Relaxed structures from a DFT study of Bi on P's site at the In core of the 30° Shockley partial in InP (F-43m)

They can include metastable forms and reference structures, such as a clean host or a free molecule. Learned potentials proposed many of the starting structures, and made any amorphous part.

The defect in the dipole's cell (BiIn288P287), relaxed in r2SCAN:
576
Lattice="22.3452 -20.4671 0.9988 21.172 20.4671 -0.9253 0 0 16.707" pbc="T T T"
P 13.006 9.788 -0.406
In 29.884 10.691 -0.365
In 27.494 7.222 -0.282
P 27.502 9.782 -0.262
In 15.435 10.627 -0.275
P 17.889 6.386 -0.227
P 25.1 6.37 -0.207
In 20.306 7.227 -0.191
P 20.28 9.782 -0.205
In 22.693 10.63 -0.201
P 15.469 13.187 -0.25
P 22.696 13.186 -0.16
In 17.891 14.041 -0.17
In 25.101 14.04 -0.196
In 25.21 3.815 -0.136
P 17.968 16.598 -0.077
P 25.129 16.595 -0.112
In 20.389 17.47 -0.054
In 15.858 0.442 0.033
In 22.935 0.411 0.022
P 13.521 -0.478 0.139
In 27.998 -2.981 0.236
In 13.548 -3.033 0.293
P 30.531 -7.23 0.391
P 32.981 -3.748 0.368
In 11.176 -6.564 0.485
In 32.952 -6.326 0.483
P 11.226 -4.048 0.494
P 8.726 -7.244 0.61
In 6.344 -2.998 0.742
In 35.429 -2.95 0.846
P 6.394 -0.436 0.875
In 4.06 0.474 0.996
P 42.969 -0.439 1.101
In 40.574 0.423 1.166
P 4.409 3.007 1.247
P 35.648 -0.426 1.277
In 6.86 3.836 1.307
P 6.925 6.392 1.421
In 35.933 3.87 1.522
P 36.04 6.426 1.51
In 31.029 7.359 1.514
P 9.976 -0.636 1.633
In 9.362 7.207 1.617
P 11.892 2.922 1.718
P 33.544 3.049 1.656
P 31.107 9.89 1.698
In 11.796 10.67 1.664
In 14.302 3.826 1.843
P 14.242 6.382 1.763
P 28.697 6.386 1.793
P 16.653 9.784 1.825
In 26.306 10.629 1.837
In 28.824 3.824 1.884
P 21.515 6.376 1.905
In 16.666 7.227 1.852
In 23.924 7.223 1.896
P 23.899 9.78 1.884
In 19.072 10.632 1.882
P 19.091 13.19 1.921
P 26.302 13.186 1.877
In 21.505 14.045 1.938
P 31.257 -0.474 1.979
P 19.18 2.975 1.953
P 26.422 2.968 1.956
In 21.593 3.821 1.968
P 21.566 16.603 2.031
In 23.976 17.471 2.003
P 24.17 -0.443 2.107
In 12.245 0.411 2.143
In 19.345 0.426 2.132
In 26.57 0.413 2.069
P 16.944 -0.426 2.184
P 19.535 -17.484 2.298
In 21.94 -16.618 2.25
P 22.017 -14.061 2.334
In 24.43 -13.209 2.341
In 21.999 -6.391 2.338
P 21.928 -3.836 2.262
In 17.102 -2.979 2.298
In 24.341 -2.994 2.269
In 33.526 0.592 2.324
In 17.256 -13.193 2.371
P 24.449 -10.651 2.372
P 17.214 -10.636 2.425
In 19.62 -9.79 2.373
In 26.869 -9.808 2.416
P 26.856 -7.251 2.384
P 19.588 -7.234 2.357
In 14.752 -6.401 2.446
P 14.708 -3.844 2.407
P 29.23 -3.848 2.357
In 31.652 -2.969 2.393
In 29.279 -6.403 2.46
In 9.962 -3.101 2.478
P 31.729 -10.686 2.561
In 12.376 -9.824 2.563
P 12.356 -7.269 2.609
P 34.165 -7.223 2.6
In 7.528 -6.427 2.721
In 36.602 -6.412 2.829
P 7.557 -3.876 2.779
In 7.827 0.434 2.804
P 36.667 -3.857 2.919
In 39.109 -3.013 3.018
P 2.977 -0.437 3.103
P 39.384 -0.464 3.237
In 0.588 0.437 3.163
In 36.992 0.362 3.349
P 8.137 2.933 3.378
P 37.107 2.949 3.572
In 35.012 7.338 3.645
In 10.593 3.726 3.745
P 10.585 6.309 3.728
In 32.38 3.757 3.809
Bi 32.341 6.534 3.819
In 13.001 7.213 3.834
P 13.006 9.785 3.773
In 29.916 10.658 3.834
In 27.548 7.244 3.915
P 27.516 9.797 3.921
In 15.432 10.633 3.904
P 15.457 13.194 3.932
P 29.988 2.904 3.966
P 15.524 2.97 3.969
In 17.951 3.816 4.026
In 25.215 3.823 4.038
P 17.882 6.372 3.951
P 25.143 6.38 3.979
In 20.3 7.222 3.987
P 20.284 9.78 3.97
In 22.697 10.633 3.976
P 22.713 13.193 4.014
In 17.881 14.04 4.012
In 25.122 14.053 3.98
In 30.092 0.336 4.107
P 22.813 2.972 4.064
P 17.946 16.597 4.115
P 25.19 16.616 4.062
In 20.365 17.465 4.128
P 27.702 -0.482 4.197
P 20.582 -0.433 4.207
In 15.659 0.425 4.235
In 22.976 0.421 4.188
P 23.134 -17.473 4.337
In 25.553 -16.609 4.343
In 20.726 -2.982 4.346
In 18.324 -16.629 4.396
P 25.635 -14.053 4.435
In 20.81 -13.21 4.429
P 23.205 -7.247 4.435
In 18.395 -6.377 4.449
P 25.553 -3.859 4.378
P 18.324 -3.827 4.38
In 27.972 -3.018 4.42
P 13.22 -0.435 4.369
P 18.405 -14.065 4.472
In 28.058 -13.207 4.501
P 20.817 -10.65 4.462
P 28.094 -10.646 4.517
In 16.039 -9.756 4.525
In 23.23 -9.803 4.457
P 15.992 -7.213 4.519
In 25.624 -6.411 4.462
P 32.993 -3.737 4.544
In 13.475 -2.986 4.475
P 13.646 -10.601 4.621
In 30.521 -9.798 4.63
P 30.534 -7.226 4.568
In 11.113 -6.36 4.671
In 32.955 -6.319 4.659
P 11.057 -3.767 4.689
P 8.729 -7.252 4.798
In 6.431 -2.992 4.908
In 35.467 -2.993 5.019
P 6.74 -0.434 4.997
In 4.295 0.432 5.137
In 33.611 0.584 5.138
P 42.887 -0.443 5.293
In 40.498 0.427 5.374
P 4.448 2.985 5.413
P 35.872 -0.502 5.482
In 6.885 3.819 5.463
P 6.936 6.381 5.584
In 35.953 3.887 5.671
P 36.043 6.438 5.77
In 9.366 7.207 5.786
In 11.796 10.673 5.84
P 11.84 2.887 5.925
P 33.593 3.023 5.902
P 14.228 6.359 5.945
In 14.272 3.795 6.032
In 28.813 3.823 6.04
P 28.679 6.387 6.039
In 16.654 7.215 6.026
P 16.649 9.774 5.998
P 31.101 9.911 5.956
In 26.305 10.623 6.022
P 19.187 2.974 6.127
P 26.412 2.966 6.133
In 21.599 3.82 6.144
P 21.518 6.375 6.078
In 23.928 7.221 6.066
In 31.004 7.387 6.12
P 23.898 9.777 6.061
In 19.069 10.626 6.056
P 19.094 13.184 6.092
P 26.296 13.178 6.061
In 21.508 14.044 6.107
P 31.461 -0.404 6.178
P 21.575 16.603 6.194
In 23.983 17.48 6.158
P 16.966 -0.436 6.281
P 24.143 -0.448 6.303
In 19.361 0.425 6.268
In 26.533 0.411 6.273
In 21.927 -16.615 6.431
P 21.924 -3.839 6.45
P 19.518 -17.481 6.476
P 22.012 -14.057 6.514
In 24.423 -13.198 6.52
P 24.45 -10.641 6.549
P 19.586 -7.234 6.544
In 21.997 -6.393 6.522
P 14.708 -3.854 6.536
P 29.255 -3.826 6.531
In 17.101 -2.987 6.455
In 24.337 -2.997 6.453
In 17.262 -13.191 6.598
P 17.216 -10.633 6.611
In 19.621 -9.79 6.559
In 26.871 -9.799 6.597
P 26.865 -7.24 6.562
In 14.757 -6.409 6.607
In 29.29 -6.386 6.637
In 31.678 -2.924 6.571
In 12.103 0.403 6.564
P 31.73 -10.687 6.736
In 12.377 -9.83 6.707
P 12.358 -7.277 6.699
P 34.162 -7.222 6.777
In 7.522 -6.443 6.905
In 9.926 -3.1 6.917
In 36.597 -6.41 7.021
P 7.525 -3.896 6.998
P 36.65 -3.855 7.132
In 39.086 -2.995 7.208
P 3.009 -0.425 7.19
In 7.683 0.451 7.23
In 0.613 0.437 7.279
P 39.316 -0.443 7.463
In 36.924 0.453 7.607
P 8.092 2.969 7.58
P 9.932 -0.626 7.742
P 37.107 3.008 7.76
In 34.763 7.285 7.835
In 10.562 3.746 7.941
P 10.576 6.324 7.906
P 13.006 9.789 7.948
In 32.363 3.894 7.953
P 32.356 6.452 8.027
In 12.996 7.217 8.01
In 29.881 10.697 8.049
P 15.553 2.975 8.142
P 29.998 2.995 8.135
P 17.889 6.386 8.126
In 27.493 7.222 8.132
P 20.281 9.781 8.147
P 27.501 9.782 8.108
In 15.435 10.628 8.079
P 15.469 13.188 8.107
In 30.179 0.445 8.211
P 22.804 2.963 8.245
In 17.966 3.835 8.197
In 25.211 3.813 8.22
P 25.1 6.369 8.172
In 20.307 7.226 8.161
In 22.693 10.629 8.152
P 22.697 13.186 8.192
In 17.891 14.042 8.182
In 25.102 14.039 8.157
P 25.13 16.594 8.241
P 27.783 -0.437 8.343
P 17.967 16.599 8.277
In 20.389 17.469 8.298
P 20.53 -0.435 8.393
In 15.859 0.442 8.388
In 22.935 0.41 8.378
P 23.143 -17.474 8.503
In 25.564 -16.612 8.5
In 20.7 -2.987 8.524
P 13.521 -0.478 8.494
In 18.338 -16.622 8.585
P 25.639 -14.055 8.6
In 20.828 -13.203 8.619
P 20.828 -10.645 8.643
In 23.239 -9.795 8.637
P 23.219 -7.239 8.613
In 18.363 -6.391 8.628
In 25.637 -6.394 8.638
P 18.293 -3.834 8.56
P 25.577 -3.838 8.553
In 13.548 -3.032 8.648
In 27.997 -2.982 8.589
P 18.431 -14.063 8.674
In 28.066 -13.22 8.668
P 28.095 -10.655 8.692
In 15.991 -9.796 8.702
P 15.955 -7.239 8.7
P 30.531 -7.23 8.746
P 32.976 -3.745 8.724
P 13.577 -10.627 8.803
In 30.521 -9.802 8.805
In 11.176 -6.564 8.839
In 32.951 -6.324 8.838
P 11.226 -4.048 8.85
P 8.725 -7.239 8.992
In 6.344 -2.999 9.092
In 35.418 -2.93 9.202
P 6.395 -0.436 9.226
In 4.061 0.474 9.348
P 42.968 -0.441 9.455
In 40.574 0.422 9.522
P 35.622 -0.398 9.632
P 4.411 3.007 9.6
In 6.862 3.837 9.659
P 6.927 6.393 9.774
In 35.93 3.884 9.87
P 35.976 6.437 9.905
P 9.976 -0.635 9.985
P 33.525 3.126 10.045
In 9.364 7.208 9.97
In 11.797 10.673 10.018
P 11.892 2.922 10.071
P 14.24 6.382 10.116
In 31.137 7.29 10.094
P 31.121 9.839 10.092
In 14.301 3.826 10.197
In 28.823 3.828 10.246
P 28.75 6.389 10.188
In 16.664 7.226 10.203
P 16.652 9.783 10.177
P 23.892 9.782 10.241
In 19.071 10.633 10.234
In 26.298 10.634 10.2
P 26.297 13.191 10.235
P 31.266 -0.454 10.333
P 19.178 2.972 10.307
P 26.424 2.969 10.312
In 21.59 3.819 10.323
P 21.504 6.374 10.262
In 23.909 7.225 10.259
P 19.091 13.19 10.273
In 21.504 14.046 10.289
In 26.575 0.414 10.425
P 21.567 16.603 10.383
In 23.976 17.472 10.354
P 16.943 -0.43 10.538
P 24.174 -0.442 10.463
In 12.245 0.412 10.497
In 19.343 0.423 10.487
In 21.943 -16.619 10.606
P 21.928 -3.838 10.616
In 24.342 -2.993 10.624
P 19.538 -17.486 10.654
P 22.025 -14.062 10.696
In 24.435 -13.207 10.698
P 24.452 -10.649 10.727
In 19.613 -9.794 10.73
P 19.584 -7.238 10.711
P 26.859 -7.246 10.739
In 21.996 -6.392 10.693
P 29.234 -3.838 10.711
In 17.1 -2.983 10.653
In 31.654 -2.951 10.748
In 33.512 0.659 10.686
In 17.207 -13.194 10.752
P 17.205 -10.639 10.78
In 26.871 -9.804 10.771
In 14.751 -6.407 10.802
In 29.281 -6.394 10.814
P 14.707 -3.85 10.762
In 9.961 -3.099 10.832
P 31.73 -10.684 10.915
In 12.369 -9.821 10.923
P 12.354 -7.269 10.964
P 34.166 -7.219 10.954
In 7.519 -6.41 11.085
P 7.553 -3.863 11.137
In 36.6 -6.4 11.181
In 7.826 0.436 11.156
P 36.661 -3.842 11.272
In 39.107 -3.01 11.371
P 2.979 -0.436 11.456
In 0.59 0.436 11.516
P 39.374 -0.461 11.59
In 36.983 0.372 11.701
P 8.137 2.934 11.731
P 37.103 2.957 11.923
In 34.784 7.267 12.013
In 10.594 3.728 12.098
P 10.586 6.31 12.081
P 13.007 9.786 12.125
In 32.383 3.983 12.161
P 32.355 6.511 12.153
In 13.001 7.214 12.187
In 29.917 10.667 12.189
P 15.522 2.968 12.322
P 30.035 2.97 12.32
P 17.874 6.37 12.305
P 25.137 6.38 12.334
In 20.288 7.222 12.34
In 27.541 7.239 12.274
P 20.278 9.78 12.324
P 27.515 9.797 12.275
In 15.432 10.634 12.255
In 22.689 10.637 12.33
P 15.458 13.196 12.28
In 25.115 14.059 12.334
P 22.81 2.969 12.417
In 17.948 3.814 12.38
In 25.212 3.823 12.392
P 22.708 13.196 12.368
In 17.881 14.041 12.364
P 25.187 16.62 12.416
In 22.974 0.417 12.542
In 30.124 0.389 12.461
P 17.947 16.598 12.465
In 20.366 17.464 12.48
P 27.733 -0.45 12.551
P 20.58 -0.439 12.56
In 15.657 0.423 12.589
P 23.138 -17.475 12.691
In 18.322 -16.63 12.749
In 25.556 -16.609 12.695
P 18.317 -3.842 12.733
P 25.565 -3.845 12.732
In 20.719 -2.991 12.7
P 13.218 -0.437 12.722
P 18.398 -14.067 12.825
P 25.643 -14.053 12.788
In 20.804 -13.209 12.782
P 20.817 -10.649 12.816
In 23.231 -9.799 12.81
P 23.21 -7.242 12.789
In 18.378 -6.396 12.803
In 25.629 -6.401 12.816
In 13.474 -2.988 12.829
In 27.985 -2.993 12.774
In 28.064 -13.205 12.855
P 28.097 -10.644 12.871
In 16.002 -9.801 12.879
P 15.975 -7.249 12.873
P 30.536 -7.221 12.922
P 32.992 -3.73 12.896
P 13.601 -10.656 12.976
In 30.524 -9.793 12.983
In 11.11 -6.358 13.025
In 32.956 -6.313 13.012
P 11.056 -3.766 13.043
P 8.725 -7.246 13.153
In 6.426 -2.979 13.263
In 35.46 -2.973 13.372
P 6.738 -0.425 13.351
In 4.293 0.435 13.491
In 33.599 0.651 13.484
P 42.888 -0.444 13.645
In 40.498 0.426 13.723
P 35.845 -0.475 13.834
P 4.448 2.988 13.767
In 6.886 3.82 13.817
P 6.939 6.382 13.938
In 35.957 3.892 14.03
P 35.986 6.442 14.09
In 9.368 7.208 14.14
P 33.569 3.101 14.215
In 31.13 7.301 14.226
In 11.797 10.673 14.193
P 11.839 2.887 14.278
P 14.226 6.358 14.299
P 31.119 9.847 14.266
In 14.271 3.794 14.385
In 28.811 3.835 14.384
P 21.505 6.373 14.428
P 28.745 6.395 14.352
In 16.651 7.215 14.381
In 23.911 7.223 14.411
P 16.647 9.775 14.351
P 23.891 9.779 14.412
In 19.067 10.626 14.411
In 26.297 10.628 14.368
P 19.093 13.184 14.446
P 26.291 13.183 14.412
P 31.473 -0.383 14.535
P 19.185 2.972 14.48
P 26.415 2.971 14.485
In 21.596 3.819 14.496
In 21.506 14.046 14.463
P 21.574 16.604 14.548
In 23.981 17.482 14.514
P 16.965 -0.439 14.634
In 19.359 0.422 14.62
In 26.538 0.416 14.626
P 24.147 -0.446 14.655
P 19.52 -17.483 14.826
In 21.928 -16.616 14.782
P 21.925 -3.839 14.802
In 17.1 -2.991 14.808
In 24.338 -2.995 14.805
P 22.018 -14.058 14.858
In 17.215 -13.191 14.924
In 24.428 -13.196 14.87
P 24.452 -10.639 14.9
In 19.614 -9.793 14.91
In 26.874 -9.794 14.949
P 19.582 -7.237 14.896
P 26.869 -7.234 14.915
In 21.994 -6.394 14.874
P 14.708 -3.859 14.888
P 29.262 -3.814 14.884
In 31.686 -2.908 14.924
In 12.102 0.404 14.917
P 17.206 -10.636 14.964
In 14.756 -6.414 14.959
In 29.294 -6.377 14.99
P 31.732 -10.686 15.089
In 12.37 -9.826 15.055
P 12.357 -7.276 15.052
P 34.163 -7.221 15.129
In 7.513 -6.428 15.251
P 7.521 -3.884 15.349
In 9.925 -3.098 15.271
In 36.598 -6.409 15.369
P 36.654 -3.854 15.474
P 3.009 -0.424 15.544
In 39.09 -2.996 15.56
In 0.612 0.438 15.632
In 7.682 0.453 15.586
P 39.319 -0.445 15.813
P 8.092 2.97 15.935
In 36.927 0.448 15.953
P 9.931 -0.625 16.097
P 37.107 3.003 16.112
In 34.766 7.285 16.188
In 10.562 3.746 16.296
In 32.365 3.891 16.31
P 10.576 6.324 16.261
P 32.356 6.448 16.258
In 12.996 7.217 16.365
P 15.553 2.975 16.495
P 29.997 2.998 16.482
In 30.18 0.449 16.565
P 22.804 2.964 16.597
In 17.966 3.835 16.55
P 20.53 -0.435 16.745
P 27.784 -0.436 16.698
P 23.142 -17.474 16.855
In 18.338 -16.623 16.932
In 25.563 -16.611 16.854
P 18.293 -3.834 16.912
P 25.578 -3.838 16.906
In 20.7 -2.986 16.876
P 18.43 -14.063 16.984
P 25.639 -14.055 16.953
In 20.827 -13.203 16.954
In 28.066 -13.22 17.021
P 28.095 -10.655 17.044
P 20.828 -10.645 16.991
In 23.239 -9.795 16.988
P 23.219 -7.238 16.964
In 18.363 -6.39 16.982
In 25.637 -6.394 16.991
In 15.99 -9.796 17.059
P 15.955 -7.239 17.054
P 13.577 -10.628 17.151
In 30.521 -9.802 17.157
